Calculated properties

[r2SCAN+rVV10] one rhenium atom on an unsupported, defect-free monolayer of 1T-SnS2 (remark: this method missed its lab check; a lower state that displaces an atom of the sheet isn't counted): E_ads at the most favorable site, referenced to the isolated atom, positive for binding = 5.21 eV, most favorable site energy measured from bulk rhenium = 2.75 eV
[r2SCAN meta-GGA] interfacial W in the Rh(111)/N-TaN(0001) coincidence interface (N-terminated TaN, WC structure type), 1 solute per 1.00 nm², 16:13 surface unit cell match, twist angle 13.9°, TaN strain 1.5% and 1.5% (remark: not checked against measurements; an idealized interface, with no sites tried inside the TaN; the host has moments that may be an artifact; may not be fully relaxed; the fracture surfaces are metastable): E_seg^FS, solute from a bulk substitutional site in Rh to the Rh fracture surface (negative = binding) = -0.31 eV
[HSE06-D3(BJ)//r2SCAN+rVV10] β-Si3N4(0001) with 6.0 Cl and 6.0 NH per nm², etch step (*N)2(*NH)SiCl + HF(g) + H2O(g) → (*N)2SiClF + *NH2 + H2O(g) (HF breaking the Si-N back bond (to *NH), with H2O as the proton's relay), 1.50 nm² cell (remark: r2SCAN+rVV10 missed its lab check on barriers; a lower path may exist; the path runs on past a lower adduct): E_act (adsorbed reactants → TS) = 2.36 eV, barrier height relative to the separated reactants = 1.69 eV, reverse activation barrier measured from an intermediate state = 1.27 eV
[DD-r2SCAN] hafnium zirconium oxide (HfZrO4) [Pc], F–H defect pair (F_O–H_i), O position, neighbour shell 1 Hf + 2 Zr averaging 2.11 Å, spin moment 0 μB at q = 0, 1 μB at q = -1 (remark: one charge is never the lowest (negative U); the host also self-traps holes; such values missed their lab check): vertical transition energy for radiative hole capture, initial charge state -1 = 4.62 eV
[PBEsol on HSE06 geometries] low quartz (SiO2), S–Na defect pair (S_O–Na_i), charge 0, spin 1/2, about C1 symmetry, nucleus: O with 2 Si at 1.59 to 1.69 Å, 1.69 Å from the atom with the most spin: ¹⁷O A_iso = -153 MHz, electron–nuclear dipolar coupling constant T for ¹⁷O (A∥ = A_iso + 2T) = -11.2 MHz, ¹⁷O CQ = -4.78 MHz, local spin population from Voronoi analysis = 0.091 electrons
[LC-ωPBE-D3(BJ)/SMD//B3LYP-D4 with no outer waters] the aqueous conversion of [Hf(C6H4O2)2(OH)(H2O)2]⁻ (pentagonal bipyramidal, singlet, ligand bound by 4 phenolic O) to [Hf(C6H4O2)(C6H5O2)(OH)2(H2O)]⁻ (octahedral, singlet, ligand bound by 3 phenolic O, protonated at phenolic O), balanced by liquid water; ligand, in any protonation state: catecholate (remark: not checked against measurements): standard ΔG at 25 °C = 7.5 kJ mol⁻¹
[r2SCAN on r2SCAN+rVV10 geometries] hydroxylated h-La2O3(0001) with 10.0 OH nm⁻², surface O atom (bonded to 2 La, and to Zr of the adsorbate; 0.2 Å below the adsorbate-free surface's top heavy atom) beside the adsorbed product of the step O-Zr(NMe2)3* + H2O → O-Zr(NMe2)2(OH)* + HNMe2 (earlier: Zr(NMe2)4 binds at O-H and loses NMe2 as HNMe2), coverage 0.83 × 10¹⁴ cm⁻² (remark: one of several forms of this termination; the surface is metastable, as it has a lower form; the product may have lower forms; a little less sure, as it converged slowly): atoms-in-molecules (AIM) charge on O with the core vacancy present and its charge counted = -0.81 e
[binary-encounter-Bethe (BEB) theory on Hartree-Fock orbitals with an ωB97M-V threshold] gaseous CoEt(CO)4, name: tetracarbonyl(ethyl)cobalt (remark: not checked against measurements; its ionization threshold is unsure): total ionization cross section at an incident electron energy of 70 eV = 17.3 Å², total ionization cross section at an incident electron energy of 100 eV = 17.9 Å², total ionization cross section at an incident electron energy of 200 eV = 15.8 Å², total ionization cross section at an incident electron energy of 500 eV = 10.1 Å², total ionization cross section at an incident electron energy of 1000 eV = 6.39 Å²
[r2SCAN+rVV10//rev-vdW-DF2] reaction 3/7 Mo5Si3(s) + SiH3CH3(g) → 8/7 MoSi2(s) + MoC(s) + 3 H2(g) (remark: not checked against measurements): ΔEel for the reaction = 0.06 eV, reaction Gibbs energy at 200 °C with all gaseous species at partial pressures of 1 bar = -1.12 eV, reaction Gibbs energy at 300 °C with all gaseous species at partial pressures of 1 bar = -1.30 eV, reaction Gibbs energy at 400 °C with all gaseous species at partial pressures of 1 bar = -1.48 eV
[RPBE] diffusion of the interstitial B along the Σ11 (113)[1-10] symmetric tilt grain boundary in L12 Al3Sc (remark: not checked against measurements): energy of the defect at the boundary minus that of the same defect in bulk Al3Sc = -1.29 eV
[r2SCAN meta-GGA] an extra Cl atom in amorphous Ta75Si25, in one cell, at the highest saddle of the easiest endless path, with nearby atoms Ta 2.33, Ta 2.34, Ta 2.40, Ta 2.41, Ta 2.95 Å away, without zero-point energy (remark: not checked against measurements; a most stable site has a host atom moved to another place, and a lower one may have been missed; for H in metallic glasses such barriers are mostly above the measured ones; a learned potential made the glass): diffusion activation energy ED = 2.19 eV
[r2SCAN+rVV10] polar orthorhombic (Pca21) Hf0.5Zr0.5O2 with La on 3.12% of the cation sites and F on 1.56% of the anion sites, stress-free, single Zr16Hf15LaO63F special quasirandom structure, collective polarization reversal through the Pbcm intermediate with oxygen crossing the cation planes (remark: this method missed its lab check; real films switch at far lower fields): intrinsic switching field from the maximum slope of the energy path, forward = 15.0 MV/cm, Ec,int from the path's maximum slope, backward direction = 15.0 MV/cm
[DD-PBE0 on HSE06 geometries] periclase (MgO), B–vacancy defect pair (B_Mg–v_Mg), spin-1/2 center with charge 0, near-Cs symmetry (remark: HSE06, which gave the structure, may spread the hole too far): total spin population on the B atoms = 0.00 electrons, total spin population on the Mg atoms = -0.01 electrons, total spin population on the O atoms = 1.01 electrons
[HSE06+D3(BJ)] substitutional Mo on the Al site near the interface of amorphous Al2O3 on monolayer MoS2, at a depth of 2.9 Å in amorphous Al2O3 from interface 1, 4-fold coordinated by O (remark: one site in one model; shallow levels aren't counted): stable charge state with the Fermi level at the VBM of monolayer MoS2 = 2 e, stable defect charge at EC − EF = 0 in 1L MoS2 = 1 e
[GGA-PBEsol] polar o-HfO2 with 6.25% of the cations replaced by La and 1.56% of the O sites left vacant as compensation, (001) thin film, +3% epitaxial strain, one Hf30La2O63 SQS supercell, lowest unconstrained path found for ferroelectric switching of 32 f.u. (remark: not checked against measurements): polarisation switching barrier = 36.0 meV per formula unit
[r2SCAN+rVV10] a shorted capacitor of monoclinic (P21/c) Hf0.5Zr0.5O2 (001) between Ni(001) electrodes, 8 cation planes thick, ordered alloy, clamped to the polar phase's lattice, twofold axis a along the polar phase's long axis, fcc Ni strained to fit the film, abrupt single-domain model, planes counted from an interface, mean of both sides (remark: not checked against measurements): layer-resolved density of states at EF for cation layer 1 = 0.057 per eV per cation, layer-resolved density of states at EF for cation layer 2 = 0.0020 per eV per cation, layer-resolved density of states at EF for cation layer 3 = 0.00016 per eV per cation, layer-resolved density of states at EF for cation layer 4 = 7.6e-06 per eV per cation